Calculated properties

TiSi<sub>2</sub>(001) (Strukturbericht C54, clean surface), surface Ti atom (bonded to H and 8 Si; level with the adsorbate-free surface's top heavy atom) beside intact adsorbed SiH(NMe2)3, coverage 0.64 × 10¹⁴ cm⁻² | RPBE ΔSCF on r2SCAN+rVV10 geometries (remark: its lab check passed, but had no case like this; the thin slab distorts; the surface is metastable, as it has a lower form; its calibration, in a metal, may not carry over) | Ti 2p3/2 core-level binding energy relative to E<sub>F</sub> (calibrated against one experimental peak): 453.82 eV
pristine TiN(100), surface Ti atom (bonded to 5 N, and to C of the adsorbate; 0.1 Å below the adsorbate-free surface's top heavy atom; one of 2 alike) beside intact adsorbed CF, coverage 0.86 × 10¹⁴ cm⁻² | PBEsol ΔSCF on r2SCAN+rVV10 geometries (remark: its lab check passed, but had no case like this; its calibration, in a metal, may not carry over; at best metastable, as a reacted form is lower) | Ti 2p3/2 core-level binding energy relative to E<sub>F</sub> (calibrated against one experimental peak): 454.80 eV